[rev-vdW-DF2//r²SCAN+rVV10] pristine Ru(0001), dicobalt hexacarbonyl tert-butylacetylene adsorbed on a full inhibitor layer of butanethiol (bound by BuSH → C4H9S* + ½ H2; 5.7 per nm²), less one molecule per cell,, in-plane cell area 1.57 nm² (remark: not checked against measurements): molecular adsorption energy (negative if bound) = -0.66 eV
[HSE06-D3(BJ)//r²SCAN+rVV10] amorphous SiO2 with 4.1 OH per 100 Å² of surface, HfCl4 adsorbed on a full inhibitor layer of (dimethylamino)dimethyl(3,3,3-trifluoropropyl)silane (bound by SiMe2(C2H4CF3)(NMe2) + H* → SiC5H10F3* + C2H7N; 2.1 per nm²), in-plane cell area 1.45 nm² (remark: not checked against measurements; one patch of a glass that a learned potential made; the slab has a lower form): molecular adsorption energy (negative if bound) = -0.63 eV
[rev-vdW-DF2//r²SCAN+rVV10] pristine Co(0001), H2 adsorbed on a full inhibitor layer of 3-hexyne (bound by hexyne → C6H9* + ½ H2; 3.4 per nm²), in-plane cell area 1.47 nm² (remark: r2SCAN+rVV10 missed its lab check on layers' densities and losses): molecular adsorption energy (negative if bound) = -0.06 eV
[HSE06-D3(BJ)//r²SCAN+rVV10] OH-covered m-HfO2(-111) (terminal hydroxyls: 2.3 nm⁻², bridging hydroxyls: 2.3 nm⁻²), RuO4 adsorbed, in-plane cell area 1.31 nm² (remark: not checked against measurements): molecular adsorption energy (negative if bound) = -1.19 eV
[r²SCAN+rVV10] pristine W(110), (cyclopentadienyl)tris(dimethylamido)zirconium adsorbed on a full inhibitor layer of aniline (bound by aniline → C6H6N* + ½ H2; 2.7 per nm²), in-plane cell area 1.48 nm² (remark: not checked against measurements): molecular adsorption energy (negative if bound) = -1.03 eV
[rev-vdW-DF2//r²SCAN+rVV10] clean (100)-oriented TiN surface, bis(N,N'-diisopropylacetamidinato)manganese adsorbed on a full inhibitor layer of aniline (bound by aniline → C6H6N* + ½ H2; 4.5 per nm²), in-plane cell area 1.78 nm² (remark: not checked against measurements): molecular adsorption energy (negative if bound) = -0.62 eV
[HSE06-D3(BJ)//r²SCAN+rVV10] β-Si3N4(0001) with Si-H and NH surface densities of 6.0 and 6.0 nm⁻², bis(cyclopentadienyl)ruthenium adsorbed, in-plane cell area 1.50 nm² (remark: not checked against measurements): molecular adsorption energy (negative if bound) = -0.77 eV
[HSE06-D3(BJ)//r²SCAN+rVV10] amorphous MoO3 with 4.1 OH per nm² (a model of molybdenum's native oxide), bis(ethylbenzene)molybdenum adsorbed, 1.46 nm² cell (remark: not checked against measurements; one patch of a glass that a learned potential made): molecular adsorption energy (negative if bound) = -2.53 eV
[r²SCAN+rVV10] pristine Cu(110), bis(ethylcyclopentadienyl)ruthenium adsorbed on a full inhibitor layer of (dimethylamino)trimethylsilane (bound by SiMe3(NMe2) → SiC5H14N* + ½ H2; 1.9 per nm²), less one molecule per cell,, in-plane cell area 1.08 nm² (remark: not checked against measurements): molecular adsorption energy (negative if bound) = -1.42 eV
[r²SCAN+rVV10] bare Mo(110), AlCl3 adsorbed on a full inhibitor layer of butanethiol (bound by BuSH → C4H9S* + ½ H2; 5.9 per nm²), less one molecule per cell,, 1.54 nm² cell (remark: not checked against measurements; it binds more strongly between the inhibitors): molecular adsorption energy (negative if bound) = -0.50 eV
[optB88-vdW//r²SCAN+rVV10] amorphous Al2O3 with 7.2 OH per nm², trimethylindium adsorbed on a full inhibitor layer of aniline (bound by aniline + OH* → C6H6N* + H2O; 4.5 per nm²), 1.11 nm² cell (remark: not checked against measurements; one patch of a glass that a learned potential made; the slab has a lower form): molecular adsorption energy (negative if bound) = -0.56 eV
[r²SCAN+rVV10] wurtzite CoO(0001) with 5.7 bridging OH per nm² (a model of native cobalt oxide), tetrakis(dimethylamido)hafnium adsorbed on a full inhibitor layer of (dimethylamino)trimethylsilane (bound by SiMe3(NMe2) + H* → SiC3H9* + C2H7N; 2.8 per nm²), less one molecule per cell,, in-plane cell area 1.40 nm² (remark: not checked against measurements): molecular adsorption energy (negative if bound) = -0.78 eV